Calculated properties

Formula & Space group & Theory & Volume per atom [Å^3/atom] \\
\hline
La12SnGe5 & Immm & r2SCAN meta-GGA & 31.2 \\
TlGeClF₆ & P1 & r2SCAN meta-GGA & 14.7 \\
CaNiAgGe & P4/nmm & r2SCAN meta-GGA & 19.8 \\
ordered TiGe₀.₅Si₁.₅ & Pmmn & r2SCAN meta-GGA & 14.7 \\
La₄N₂Se₃ & C2/m & r²SCAN+rVV10 & 25.4 \\
RbTl(CO₃)₂ & C2/c & r2SCAN meta-GGA & 13.9 \\
Ca2LaNi4In2 & C2/m & r2SCAN meta-GGA & 20.5 \\
ScHBrCl & P6̄m2 & r²SCAN+rVV10 & 18.0 \\
Y₂CuS₄ & P2₁/c & r2SCAN meta-GGA & 19.8 \\
Sc₂NiZn & P4/mmm & r2SCAN meta-GGA & 17.0 \\
Hf₃Zr₃FeSn₂ & P6̄2m & r2SCAN meta-GGA & 21.2 \\
NiRhO2 & R-3m & r²SCAN+U & 10.7 \\
TlTaBr₆ & C2/c & r²SCAN+rVV10 & 32.2 \\
Ti6IrPd & I4/mmm & r2SCAN meta-GGA & 16.0 \\
Sc3Ni7Cu2 & R-3m & r2SCAN meta-GGA & 13.1 \\
CaFePdGe₂ & I4̄m2 & r2SCAN meta-GGA & 18.2 \\